{"compound": "diffusion of the Ni vacancy along the coincidence interface of NiAl(110) with O-terminated α-quartz SiO2(0001)", "system": "matched at 15:8 surface cells, rotated by 30°, SiO2 strained by 2.9% and 0.8%", "method": "RPBE", "remark": "the same calculation in r2SCAN missed its lab check; an idealized interface", "migration energy barrier in the [001] direction [eV]": 1.44, "migration energy barrier in the [11̄0] direction [eV]": 1.97, "lowest-direction migration energy relative to bulk [eV]": -0.94, "migration barrier in the easiest direction minus the bulk's, plus the segregation energy [eV]": -1.99}
{"compound": "hexagonal rhenium", "space_group": "#194", "system": "Os diffusion via vacancies, occupying the Re lattice site, associated with a missing Re atom", "method": "PBEsol on r²SCAN geometries", "remark": "not checked against measurements", "3D migration barrier [eV]": 2.31, "highest saddle-point energy for solute jumps, relative to the most stable solute–vacancy pair [eV]": 2.31, "solute–vacancy binding enthalpy at 0 K (positive when the pair is bound) [eV]": 0.03}
{"compound": "TiSi2", "space_group": "Cmcm", "system": "Re migration by the interstitial mechanism, axes a < c < b", "method": "DFT-r2SCAN", "remark": "not checked against measurements", "diffusion barrier along [100] [eV]": 3.19, "E_m in the (010) plane [eV]": 3.23, "upper bound on the 3D migration barrier [eV]": 4.25, "dissolution energy of Re at the rate-limiting saddle point (reference: bulk rhenium) [eV]": 5.81}
{"compound": "diffusion of the interstitial N in bulk RuAl", "method": "RPBE", "remark": "the same calculation in r2SCAN missed its lab check", "barrier to migration [eV]": 1.64}
{"compound": "cubic titanium monocarbide", "space_group": "#225", "system": "Na hopping between interstitial positions", "method": "DFT-r2SCAN", "remark": "not checked against measurements", "3D migration barrier [eV]": 3.11, "dissolution energy of Na at the rate-limiting saddle point (reference: bulk sodium) [eV]": 10.43, "energy cost of the true interstitial over the most stable form, where it replaces a host atom on its site [eV]": 2.34, "interstitial migration energy E_m along a path that never takes a substitutional site [eV]": 0.77}
{"compound": "cubic nickel disilicide", "space_group": "#225", "system": "Ru hopping between interstitial positions", "method": "RPBE on r²SCAN geometries", "remark": "not checked against measurements", "3D migration barrier [eV]": 3.42, "dissolution energy of Ru at the rate-limiting saddle point (reference: bulk ruthenium) [eV]": 3.65}
{"compound": "hexagonal tantalum mononitride", "space_group": "#189", "system": "Os diffusion via vacancies, occupying the Ta lattice site, associated with a missing Ta atom", "method": "DFT-r2SCAN", "remark": "not checked against measurements; activation energies built on it missed their lab check", "diffusion barrier along [001] [eV]": 3.64, "upper bound on the 3D migration barrier [eV]": 5.10, "highest saddle-point energy for solute jumps, relative to the most stable solute–vacancy pair [eV]": 2.29}
{"compound": "hexagonal molybdenum monophosphide", "space_group": "#187", "system": "In diffusion via vacancies, occupying the P lattice site, associated with a missing P atom", "method": "optB86b-vdW on r²SCAN geometries", "remark": "not checked against measurements; activation energies built on it missed their lab check", "E_m in the (001) plane [eV]": 1.91, "upper bound on the 3D migration barrier [eV]": 4.39, "highest saddle-point energy for solute jumps, relative to the most stable solute–vacancy pair [eV]": 1.91}
{"compound": "Ru2Al3", "space_group": "I4/mmm", "system": "V migration by the vacancy mechanism, on Al's site, paired with a vacancy of Al", "method": "optB86b-vdW on r²SCAN geometries", "remark": "not checked against measurements; activation energies built on it missed their lab check", "E_m in the (001) plane [eV]": 1.11, "upper bound on the 3D migration barrier [eV]": 3.50, "highest saddle-point energy for solute jumps, relative to the most stable solute–vacancy pair [eV]": 1.11}
{"compound": "tetragonal niobium trialuminide", "space_group": "#139", "system": "W diffusion via vacancies, initial configuration W on Al site plus V(Al), ground-state pair has W shifted to the Nb site", "method": "optB86b-vdW on r²SCAN geometries", "remark": "not checked against measurements; an upper bound; activation energies built on it missed their lab check", "E_m in the (001) plane [eV]": 1.22, "upper bound on the 3D migration barrier [eV]": 1.76, "highest saddle-point energy for solute jumps, relative to the most stable solute–vacancy pair [eV]": 1.17}
{"compound": "Ni", "space_group": "Fm-3m", "system": "In migration by the vacancy mechanism, path: the lowest for long-range travel, on Ni's site, paired with a vacancy of Ni", "method": "RPBE", "activation barrier for hopping [eV]": 1.18}
{"compound": "substitutional Sn–V_Ni pair diffusion along the Σ3 (111)[11̄0] symmetric tilt grain boundary in CsCl-type NiAl", "method": "DFT-PBEsol", "remark": "not checked against measurements; a path might leave an antisite behind; a lower path may exist", "migration energy barrier in the [11̄0] direction [eV]": 2.84, "migration energy barrier in the [112̄] direction [eV]": 2.84}
{"compound": "theta-aluminium oxide", "space_group": "#12", "system": "O-vacancy-assisted migration of O-site Cl, path: the lowest for long-range travel along one line, charge +1", "method": "DD-r²SCAN", "remark": "not checked against measurements", "activation barrier for hopping [eV]": 4.71}
{"compound": "hexagonal titanium silicocarbide", "space_group": "#194", "system": "Y diffusion via vacancies, occupying the Si lattice site, associated with a missing Si atom", "method": "PBEsol on r²SCAN geometries", "remark": "not checked against measurements; activation energies built on it missed their lab check", "E_m in the (001) plane [eV]": 0.93, "highest saddle-point energy for solute jumps, relative to the most stable solute–vacancy pair [eV]": 0.93}
{"compound": "trigonal tantalum heminitride", "space_group": "#162", "system": "Ca diffusion via vacancies, occupying the Ta lattice site, associated with a missing Ta atom", "method": "PBEsol on r²SCAN geometries", "remark": "not checked against measurements; activation energies built on it missed their lab check", "E_m in the (001) plane [eV]": 3.94, "upper bound on the 3D migration barrier [eV]": 4.44, "highest saddle-point energy for solute jumps, relative to the most stable solute–vacancy pair [eV]": 2.13}
{"compound": "cubic boron nitride", "space_group": "#216", "system": "B-vacancy-assisted migration of B-site Mg, path: the lowest for long-range travel, charge -4", "method": "DFT-r2SCAN", "remark": "the pair may not be bound; not checked against measurements", "activation barrier for hopping [eV]": 3.19, "migration volume (positive if pressure raises the barrier) [Å³]": 0.7, "strain derivative of the migration barrier for biaxial strain in the (001) plane (tensile positive), minimum over orientations [meV/%]": -144, "dE_m/dε for in-plane biaxial strain, (001) plane (ε > 0 in tension, max. over orientations) [meV/%]": 159, "minimum strain derivative of the migration barrier over orientations, uniaxial stress along [110] (tensile strain positive) [meV/%]": -131, "max. dE_m/dε over orientations (uniaxial stress ∥ [110], tensile ε > 0) [meV/%]": 92}
{"compound": "Mo3Al", "space_group": "Pm-3n", "system": "Sb migration by the vacancy mechanism, starting from Sb on Mo's site and a vacancy of Mo, whose lowest pair has Sb moved to Al's site", "method": "PBEsol on r²SCAN geometries", "remark": "not checked against measurements; an upper bound; activation energies built on it missed their lab check", "3D migration barrier [eV]": 3.79, "highest saddle-point energy for solute jumps, relative to the most stable solute–vacancy pair [eV]": 1.98}
{"compound": "diffusion of the interstitial O along the coincidence interface of Al-terminated θ-CuAl2(001) with two sheets of graphene", "system": "surface cell ratio 3:20, relative rotation 15°, residual graphene strain 3.5% / -0.4%", "method": "rev-vdW-DF2", "remark": "the same calculation in r2SCAN missed its lab check; an idealized interface", "migration energy barrier in the [010] direction [eV]": 1.57, "migration energy barrier in the [1̄00] direction [eV]": 1.57, "lowest-direction migration energy relative to bulk [eV]": 0.49, "migration barrier in the easiest direction minus the bulk's, plus the segregation energy [eV]": 0.07}
{"compound": "hexagonal niobium diboride", "space_group": "#191", "system": "Mo hopping between interstitial positions", "method": "PBEsol on r²SCAN geometries", "remark": "not checked against measurements", "E_m in the (001) plane [eV]": 2.10, "3D migration barrier [eV]": 2.37, "dissolution energy of Mo at the rate-limiting saddle point (reference: bulk molybdenum) [eV]": 11.97, "energy cost of the true interstitial over the most stable form, where it replaces a host atom on its site [eV]": 1.69, "interstitial migration energy E_m along a path that never takes a substitutional site [eV]": 0.41}
{"compound": "diffusion of the Ni vacancy along the coincidence interface of Pnma NiSi(010) with Ta-terminated WC-type TaN(0001)", "system": "near-coincidence 5:19 cell, rotated through 7.4°, TaN layer under 3.5% and -3% in-plane strain", "method": "DFT-PBEsol", "remark": "the same calculation in r2SCAN missed its lab check; an idealized interface", "migration energy barrier in the [100] direction [eV]": 1.61, "migration energy barrier in the [001̄] direction [eV]": 1.61, "lowest-direction migration energy relative to bulk [eV]": -0.40, "migration barrier in the easiest direction minus the bulk's, plus the segregation energy [eV]": -1.44}
{"compound": "hexagonal pentatitanium trisilicide", "space_group": "#193", "system": "Fe hopping between interstitial positions", "method": "DFT-r2SCAN", "remark": "not checked against measurements", "diffusion barrier along [001] [eV]": 0.24, "3D migration barrier [eV]": 2.07, "dissolution energy of Fe at the rate-limiting saddle point (reference: bulk iron) [eV]": 1.80}
{"compound": "OsAl", "space_group": "Pm-3m", "system": "Cd migration by the vacancy mechanism, on Al's site, paired with a vacancy of Al", "method": "PBEsol on r²SCAN geometries", "remark": "not checked against measurements; an upper bound; activation energies built on it missed their lab check", "3D migration barrier [eV]": 4.03, "highest saddle-point energy for solute jumps, relative to the most stable solute–vacancy pair [eV]": 3.96}
{"compound": "hexagonal niobium disilicide", "space_group": "#180", "system": "Ga diffusion via vacancies, occupying the Si lattice site, associated with a missing Si atom", "method": "DFT-r2SCAN", "remark": "not checked against measurements; activation energies built on it missed their lab check", "E_m in the (001) plane [eV]": 0.74, "upper bound on the 3D migration barrier [eV]": 0.91, "highest saddle-point energy for solute jumps, relative to the most stable solute–vacancy pair [eV]": 0.61}
{"compound": "diffusion of the N vacancy along the Σ13 (510)[001] symmetric tilt grain boundary in rock-salt TiN", "method": "RPBE", "remark": "not checked against measurements", "migration energy barrier in the [001] direction [eV]": 1.46, "migration energy barrier in the [15̄0] direction [eV]": 2.60, "lowest-direction migration energy relative to bulk [eV]": -1.87, "migration barrier in the easiest direction minus the bulk's, plus the segregation energy [eV]": -1.81}